Computed values

[r²SCAN] LaZrO2 in P3: volume = 17 Å³/atom